Calculated properties

We ran PBEsol on Cr3Au5 (Cmmm) (remark: not the ground state; doubtful: it relaxed to a cell whose proportions differ from the given one's by over 8%) and found that its bulk modulus K is 138 GPa. We ran PBEsol on ordered Mg0.5Zn1.5La (P4/mmm, no. 123) and found that its bulk modulus K is 49 GPa. We ran PET-OMat-S (machine-learned potential) on Mg2ScCu (I4/mmm, no. 139) and found that its bulk modulus K is 53 GPa. We ran PET-MAD-S 1.6 (machine-learned potential) on Hf2Zn2Ga (Cmmm, no. 65) and found that its bulk modulus K is 113 GPa. We ran PBEsol on Ti2TaGe2 (P4/mbm, no. 127) and found that its bulk modulus K is 166 GPa. When CdHg2Zn2S5 (R3m, no. 160) is calculated with Stillinger-Weber (force field), the bulk modulus K is 81 GPa. We ran PBEsol on HfRuPtSi2 (I-4m2) and found that its bulk modulus K is 214 GPa. When BaSrIrBiO6 (P1, no. 1) is calculated with r²SCAN, the bulk modulus K is 135 GPa. We ran EAM (force field) on CuAl2-type Ta2Ni and found that its bulk modulus K is 164 GPa. We ran PET-OMat-S (machine-learned potential) on Hf2NbVN4 (Cm, no. 8) and found that its bulk modulus K is 233 GPa. When Ti3MoNi2 (P4/mmm, no. 123) is calculated with PBEsol, the bulk modulus K is 173 GPa. When Zr5Ti3Cd4Au4 (Pm, no. 6) is calculated with PET-OMat-S (machine-learned potential), the bulk modulus K is 99 GPa.